With r2SCAN meta-GGA, we obtain for the (111) surface of Re3Ni in Pm-3m (no spin) a work function of 5.4 eV.
Calculations on fluorite-type copper dialuminide(210) with DFT (PBEsol) yield a work function of 4.3 eV.
With r2SCAN meta-GGA, we obtain for CaIn5Pb2(112) in P4/mmm a work function of 3.8 eV.
Calculations on HfTa8MoGa2(101) in Cccm with r2SCAN meta-GGA yield a work function of 4.0 eV.
With r²SCAN+rVV10, we obtain for Ba2MgTaO6(210) in Fm-3m a work function of 5.3 eV.
With DFT (PBEsol), we obtain for Nb4BAs3(11-20) in P6_3/mmc a work function of 4.1 eV.
With r2SCAN meta-GGA, we obtain for Re6OsIr(0001) in P-3m1 a work function of 4.9 eV.
With r²SCAN+rVV10, we obtain for the (010) surface of Rb4Pd2PoSe2S in Pmm2 a work function of 4.4 eV.
Calculations on KAu5(21-30) in P6/mmm with r2SCAN meta-GGA yield a work function of 3.9 eV.
Calculations on the (1-11) surface of CdSnP8 in P-1 with r2SCAN meta-GGA yield a work function of 5.1 eV.
With r2SCAN meta-GGA, we obtain for Sc2AsS(10-14) in R-3m a work function of 3.2 eV.
With r2SCAN meta-GGA, we obtain for LaPtGe2(031) in Immm a work function of 3.3 eV.
Calculations on C40 tantalum disilicide(10-12) with r²SCAN+rVV10 yield a work function of 4.9 eV. In experiments on TaSi2 (P6222), the work function is 4.71 eV (298 K).
With r2SCAN meta-GGA, we obtain for the (105) surface of Mn2B2H in I41/amd a work function of 4.8 eV.
With r2SCAN meta-GGA, we obtain for Pd4Ag3Hg(111) in Pmmm a work function of 4.7 eV.
With r2SCAN meta-GGA, we obtain for Sc3Al8Ge(401) in C2/m a work function of 4.3 eV.
With r2SCAN meta-GGA, we obtain for the (2-1-13) surface of ZrNb8 in R-3 a work function of 4.5 eV.
Calculations on the (10-10) surface of TiWRe2 in R-3m with DFT (PBEsol) yield a work function of 4.3 eV.
With r2SCAN meta-GGA, we obtain for Sc8MoB12O3(01-18) in P-3m1 a work function of 3.4 eV.
Calculations on K2Zn2As2Br(105) in I4/mmm with r2SCAN meta-GGA yield a work function of 4.1 eV.
Calculations on Rb3Cu5Se5(101) in C222_1 with r²SCAN+rVV10 yield a work function of 3.9 eV.
With r²SCAN+rVV10, we obtain for CdIn(02-21) in R-3m a work function of 4.0 eV.
With r2SCAN meta-GGA, we obtain for the (100) surface of alpha-VIr in Cmmm a work function of 4.3 eV.
With DFT (PBEsol), we obtain for ZnSc8Hf6N15(10-2) in C2/m a work function of 2.4 eV.
Calculations on Mo6OsGe(210) in Pm-3 with r2SCAN meta-GGA yield a work function of 4.5 eV.
With r2SCAN meta-GGA, we obtain for Ta6Mo2FeBe3(11-21) in P-3m1 a work function of 4.2 eV.
Calculations on cubic thulium dihydride(111) with DFT (PBEsol) yield a work function of 3.1 eV.
Calculations on the (001) surface of MgZr2N3 in I4/mmm with r2SCAN meta-GGA yield a work function of 2.3 eV.
With r2SCAN meta-GGA, we obtain for Hf2Nb9Tc(100) in Pmma a work function of 4.5 eV.
With r2SCAN meta-GGA, we obtain for Ge3P5(10-1) in C2/m a work function of 5.2 eV.
With r²SCAN+rVV10, we obtain for LaOsGe3(100) in I4mm a work function of 4.2 eV.
With r2SCAN meta-GGA, we obtain for Pb2FeOsO6(001) in Imma a work function of 3.5 eV.